gas-phase DEA reaction IrOCl$_{2}$ + e⁻ → IrOCl⁻ + Cl by ωB97M-V//ωB97X-D3(BJ) (remark: not checked against measurements; a ground state's spin is unsure) -> E$_{th}$ (thermochemical, 0 K) 0.29 eV
reaction Ru(CO)(PF$_{3}$)(g) + e⁻ → Ru(CO)(g) + PF$_{3}$⁺(g) + 2e⁻ by ωB97M-V//ωB97X-D3(BJ) (remark: not checked against measurements; a ground state's spin is unsure) -> E$_{th}$ (thermochemical, 0 K) 12.90 eV
loss of neutral C$_{6}$H$_{6}$ on electron ionization of gas-phase Fe(C$_{6}$H$_{6}$) to leave Fe⁺ and 2 free electrons by PBE0-D3(BJ)//ωB97X-D3(BJ) (remark: not checked against measurements; a ground state's spin is unsure) -> E$_{th}$ (thermochemical, 0 K) 8.13 eV
gas-phase dissociative ionization e⁻ + VCl3(NMe2) → VCl3 + NMe2⁺ + 2 e⁻ by r²SCAN-D4//ωB97X-D3(BJ) (remark: not checked against measurements; a ground state's spin is unsure; the ion is taken intact, though it has a lower isomer) -> E$_{th}$ (thermochemical, 0 K) 11.55 eV
reaction Ni(CO)$_{3}$(N$_{2}$)(g) + e⁻ → Ni(CO)$_{2}$(N$_{2}$)(g) + CO⁺(g) + 2e⁻ by r²SCAN-D4//ωB97X-D3(BJ) (remark: not checked against measurements) -> E$_{th}$ (thermochemical, 0 K) 15.15 eV
dissociative attachment process e + AlCl2Br → Br + AlCl2⁻ in the gas phase by CCSD(T)//ωB97X-D3(BJ) (remark: not checked against measurements) -> E$_{th}$ (thermochemical, 0 K) 1.90 eV
gas-phase ion-pair formation e⁻ + RhCp(CO)(PF3) → Rh(CO)(PF3)⁺ + Cp⁻ + e⁻ by ωB97M-V//ωB97X-D3(BJ) (remark: not checked against measurements) -> E$_{th}$ (thermochemical, 0 K) 9.56 eV
gas-phase ion-pair formation e⁻ + SiMe3(OAc) → SiMe2(OAc)⁺ + CH3⁻ + e⁻ by ωB97M-V//ωB97X-D3(BJ) (remark: not checked against measurements) -> E$_{th}$ (thermochemical, 0 K) 9.08 eV
the gas-phase dissociative ionization e⁻ + SiH2(NMe2)2 → SiH(NMe2)2 + H⁺ + 2 e⁻ by PBE0-D3(BJ)//ωB97X-D3(BJ) (remark: not checked against measurements) -> E$_{th}$ (thermochemical, 0 K) 17.34 eV
gas-phase dissociative electron attachment e⁻ + MoMeF → MoMe⁻ + F by r²SCAN-D4//ωB97X-D3(BJ) (remark: not checked against measurements) -> E$_{th}$ (thermochemical, 0 K) 4.83 eV
dissociative attachment process e + ScBr$_{3}$ → Br⁻ + ScBr$_{2}$ in the gas phase by B2GP-PLYP-D3(BJ)//ωB97X-D3(BJ) (remark: not checked against measurements) -> E$_{th}$ (thermochemical, 0 K) 1.37 eV
gas-phase dissociative electron attachment e⁻ + AlH2(nPr) → AlH(nPr) + H⁻ by PBE0-D3(BJ)//ωB97X-D3(BJ) (remark: not checked against measurements) -> E$_{th}$ (thermochemical, 0 K) 2.79 eV
gas-phase dissociative electron attachment e⁻ + IrMeCl → IrMe⁻ + Cl by ωB97M-V//ωB97X-D3(BJ) (remark: not checked against measurements; a ground state's spin is unsure) -> E$_{th}$ (thermochemical, 0 K) 2.39 eV
gas-phase dissociative electron attachment e⁻ + EtCOMe → CH3C(O)CH2 + CH3⁻, parent molecule: 2-butanone by CCSD(T)//ωB97X-D3(BJ) (remark: not checked against measurements) -> E$_{th}$ (thermochemical, 0 K) 3.53 eV
the gas-phase dissociative ionization e⁻ + RuF2(CO) → RuF2⁺ + CO + 2 e⁻ by B2GP-PLYP-D3(BJ)//ωB97X-D3(BJ) (remark: not checked against measurements) -> E$_{th}$ (thermochemical, 0 K) 11.45 eV
gas-phase ion-pair formation e⁻ + SbH2(SMe) → SbH(SMe)⁺ + H⁻ + e⁻ by PBE0-D3(BJ)//ωB97X-D3(BJ) (remark: not checked against measurements) -> E$_{th}$ (thermochemical, 0 K) 9.41 eV
Co⁻ + CO channel in DEA to Co(CO) in the gas phase by B2GP-PLYP-D3(BJ)//ωB97X-D3(BJ) (remark: not checked against measurements) -> E$_{th}$ (thermochemical, 0 K) 0.13 eV
gas-phase dissociative ionization e⁻ + GaMe3(OH2) → GaMe2(OH2)⁺ + CH3 + 2 e⁻ by ωB97M-V//ωB97X-D3(BJ) (remark: not checked against measurements) -> E$_{th}$ (thermochemical, 0 K) 8.35 eV
gas-phase dissociative electron attachment e⁻ + MgCp(NCO) → Mg(NCO)⁻ + Cp by r²SCAN-D4//ωB97X-D3(BJ) (remark: not checked against measurements) -> E$_{th}$ (thermochemical, 0 K) 2.00 eV
gas-phase dissociative ionization e⁻ + HfCl3(NEtMe) → HfCl3 + NEtMe⁺ (rearranged) + 2 e⁻ by ωB97M-V//ωB97X-D3(BJ) (remark: not checked against measurements) -> E$_{th}$ (thermochemical, 0 K) 9.41 eV
the gas-phase dissociative electron attachment e⁻ + SnF(dmamp) → Sn(dmamp) + F⁻, dmamp: 1-dimethylamino-2-methyl-2-propoxo by PBE0-D3(BJ)//ωB97X-D3(BJ) (remark: not checked against measurements) -> E$_{th}$ (thermochemical, 0 K) 2.10 eV
gas-phase dissociative electron attachment e⁻ + Ir(C5Me5)(C2H4)2 → Ir(C2H4)2⁻ + C5Me5 by r²SCAN-D4//ωB97X-D3(BJ) (remark: not checked against measurements) -> E$_{th}$ (thermochemical, 0 K) 2.80 eV
gas-phase DEA pathway from AuCl(PF$_{3}$) to the fragment anion PF$_{3}$⁻ and its neutral counterpart AuCl by r²SCAN-D4//ωB97X-D3(BJ) (remark: not checked against measurements) -> E$_{th}$ (thermochemical, 0 K) 2.82 eV
gas-phase dissociative electron attachment e⁻ + PH2(NEtMe) → PH2 + NEtMe⁻ by PBE0-D3(BJ)//ωB97X-D3(BJ) (remark: not checked against measurements) -> E$_{th}$ (thermochemical, 0 K) 2.15 eV